First-principles data

KTlGe in P-6m2, hexagonal by TASK -> computed E<sub>gap</sub> 0.00 eV
CaGeF<sub>6</sub> in R-3m, rhombohedral by GGA-PBEsol -> effective mass of electrons 0.57 m_0
ordered Sc<sub>0.5</sub>Al<sub>0.5</sub>N in P3m1, trigonal, -1.5% [11-20] uniaxial strain by r²SCAN -> elastic strain energy 1.848 meV atom⁻¹, uniaxial tensile stress (negative in compression) -2.998 GPa
AuSnIn<sub>2</sub> in Pm, monoclinic by GGA-PBEsol (remark: without LO-TO splitting) -> highest-frequency Γ mode without LO–TO splitting 128 cm-1
AlIn<sub>5</sub>N<sub>6</sub> in R3, rhombohedral by GGA-PBEsol -> bulk elastic modulus 144 GPa
BaCoNiSb<sub>2</sub> in I-4m2, tetragonal by LDA -> DOS within ~0.2 eV of E<sub>F</sub> 1.062 states/eV per atom, spin polarisation in the vicinity of the Fermi level -24.02 %, highest spin moment of any atom 0.548 μ_B
BaPdSi<sub>3</sub> in I4mm, tetragonal by r2SCAN+SOC -> DOS within ~0.2 eV of E<sub>F</sub> 0.365 states/eV per atom
In<sub>5</sub>NAs<sub>3</sub>Sb in R3m, rhombohedral, external pressure of 1 GPa by r2SCAN+SOC -> computed E<sub>gap</sub> 0.00 eV